Calculated properties

[DFT-PBEsol] Mg2Be4P3N (Cm), (010) surface, 7.0 Å thick film: ionization potential (IP) = 4.9 eV
[DFT-HSE06] Sc2InN3 (P-3m1), (10-10) surface, 8.4 Å thick film: calculated lowest direct band-gap energy E_dir = 0.840 eV
[DFT-PBEsol] InGaN2 (Pmc21), (010) surface, 17.5 Å film: conduction band minimum below the vacuum level = 4.7 eV
[PBE+D4] GaAlNP (R3m), (11-20) surface, 8.7 Å thick film (remark: doubtful: it includes the strain energy of another functional's geometry): γ_surf = 0.6 J m⁻²